Calculated properties

formula & space group & system & method & remark & result \\
\hline
Cu3Au-type LiAu3(111) & - & thickness t = 9.2 Å & PBE & doubtful & mean density of states in a window of roughly ±0.2 eV centred on E_F 0.303 states/eV per atom \\
gamma′-TaCo3 & - & - & PBE & - & mean density of states in a window of roughly ±0.2 eV centred on E_F 0.915 states/eV per atom; mean magnitude of the group velocity on the Fermi surface 2.630 10⁵ m/s \\
CuGaOS & P3m1 & (11-20) surface, 6.9 Å film & revPBE & doubtful & mean density of states in a window of roughly ±0.2 eV centred on E_F 0.195 states/eV per atom \\
Ca2 N1(11-20) & R-3m & thickness t = 8.9 Å & PBE & - & mean density of states in a window of roughly ±0.2 eV centred on E_F 0.330 states/eV per atom \\
Zr(001) & Fm-3m & thickness t = 11.3 Å & r2SCAN & - & mean density of states in a window of roughly ±0.2 eV centred on E_F 1.708 states/eV per atom \\
PtCuAl4 & P4/mmm & (101) surface, 6.7 Å film & PBEsol & - & mean density of states in a window of roughly ±0.2 eV centred on E_F 0.335 states/eV per atom \\
C1 Ge1 Si2(11-20) & P3m1 & thickness t = 5.1 Å & PBE & - & mean density of states in a window of roughly ±0.2 eV centred on E_F 0.458 states/eV per atom \\
ordered In0.5Al0.5As(10-10) & P-3m1 & thickness t = 10.0 Å & r2SCAN & - & mean density of states in a window of roughly ±0.2 eV centred on E_F 0.429 states/eV per atom \\
Ba1 Ge1 Sc1 Si1 & - & (010)-cut slab, approximately 8 Å thick, indexed in the unit cell of the ordered structure & revPBE & - & mean density of states in a window of roughly ±0.2 eV centred on E_F 0.902 states/eV per atom \\
rock-salt InAs & Fm-3m & (001) surface, 16.9 Å film & PBEsol & - & mean density of states in a window of roughly ±0.2 eV centred on E_F 0.582 states/eV per atom \\
Co(111) & Fm-3m & thickness t = 4.1 Å & LDA & - & mean density of states in a window of roughly ±0.2 eV centred on E_F 0.833 states/eV per atom; degree of spin polarisation around E_F -58.07 %; max. atomic spin moment m_s 1.694 μ_B \\
Al1 Cu1 & P4/mmm & - & PBE & - & mean density of states in a window of roughly ±0.2 eV centred on E_F 0.328 states/eV per atom; mean magnitude of the group velocity on the Fermi surface 9.404 10⁵ m/s \\
Nb1 Sb1 Se4 & P2/m & two-dimensional crystal, 2-layer & LDA & - & mean density of states in a window of roughly ±0.2 eV centred on E_F 0.192 states/eV per atom \\
ordered Zr0.5Ti0.5N & Pmmn & - & PBE & - & mean density of states in a window of roughly ±0.2 eV centred on E_F 0.389 states/eV per atom \\
Al6 In1 & - & (100)-cut slab, roughly 14 Å in thickness, a {221} face of the cubic parent, outermost aluminum substituted with gallium & PBEsol & - & mean density of states in a window of roughly ±0.2 eV centred on E_F 0.421 states/eV per atom \\
CrZnTe2 & R-3m & (11-20) surface, 7.9 Å film & LDA & not the ground state & mean density of states in a window of roughly ±0.2 eV centred on E_F 0.513 states/eV per atom; degree of spin polarisation around E_F 24.83 %; max. atomic spin moment m_s 3.770 μ_B \\